DFT results

Crystal; Case; Functional; Remark; Stable charge state in the p-type limit (E_F at the top of the 4H-SiC valence band) [e]; Stable charge state at the CBM of 4H-SiC [e]
vacancy on the C sublattice near the nitrided SiO₂/4H-SiC interface on the polar faces; 5.8 Å into the 4H-SiC from interface 2, the C face, (000-1), of 4H-SiC against nitrided SiO2, at a site bonded to 4 Si; TASK; "one site in one model; shallow levels aren't counted"; 2; -2
an O vacancy with added H near the interface of Al2O3 on 4H-SiC(0001); 0.8 Å into the amorphous Al2O3 from interface 1, the Si face, (0001), of 4H-SiC against Al2O3; HISS; "one site in one model; shallow levels aren't counted; the passivant doesn't stay bonded at the defect; includes a wider rearrangement of the stack"; 3; -1